Computed values

## RbK2LiPb4 (Cmcm)
r2SCAN results
mean Bader basin volume (Rb): 34.3 Å³
mean Bader basin volume (K): 25.5 Å³
mean Bader basin volume (Li): 4.5 Å³
mean Bader basin volume (Pb): 52.2 Å³

## La6CuIn5 (Cmmm, No. 65)
r2SCAN results
mean Bader charge (La): 1.21 e
mean Bader charge (Cu): -1.07 e
mean Bader charge (In): -1.24 e